First-principles data

## α-Al₂O₃, La substitutional on Al neighboring an interstitial Cu atom (La_Al–Cuᵢ), charge +3, spin 1, about C1 symmetry, nucleus: Cu with 6 O at 1.87 to 1.93 Å and 1 Al at 2.27 Å, part of the defect and with the most spin
DD-PBE0 on HSE06 geometries results
remark: not checked against measurements
quadrupole coupling eQVzz/h of ⁶³Cu: 14.1 MHz

## ZnO, Cu substitutional on Zn neighboring a Na substitutional on Zn (CuZn–NaZn), charge 0, spin 1, about Cs symmetry, nucleus: Cu with 4 O at 1.84 to 1.93 Å, part of the defect and with the most spin
PBEsol on HSE06 geometries results
remark: not checked against measurements
quadrupole coupling eQVzz/h of ⁶³Cu: 36.2 MHz

## alpha-quartz SiO₂ (space group P3₂21), Ge substitutional on Si neighboring an interstitial Cu atom (Ge_Si–Cuᵢ), charge 0, spin 1/2, about C1 symmetry, nucleus: Cu with 2 O at 1.93 to 1.98 Å and 1 Ge at 2.33 Å, part of the defect and with the most spin
PBEsol on HSE06 geometries results
remark: not checked against measurements; this charge is never the stable one
quadrupole coupling eQVzz/h of ⁶³Cu: 23.5 MHz

## monoclinic HfO₂, La substitutional on Hf neighboring an interstitial Cu atom (La_Hf–Cuᵢ), charge -1, spin 1/2, about C1 symmetry, nucleus: Cu with 3 O at 1.94 to 2.23 Å and 4 Hf at 2.59 to 2.77 Å, part of the defect and with the most spin
PBEsol on HSE06 geometries results
remark: not checked against measurements; this charge is never the stable one
quadrupole coupling eQVzz/h of ⁶³Cu: -40.3 MHz